a-InGaZnO$_{4}$ obtained at a quenching rate of 3 K ps⁻¹, O atom (bonded to 1 In, 1 Ga and 1 Zn; 3.55 Å from the defect) at an O vacancy (charge +2; the missing O was bonded to 2 Ga and 1 Zn; nearest metals Ga at 1.9 Å, Zn at 1.9 Å, Ga at 2.0 Å, Zn at 3.2 Å and Zn at 3.3 Å) / LAK on r2SCAN geometries (remark: such values missed their lab check; a learned potential made the glass) / ¹⁷O C_Q 4.50 MHz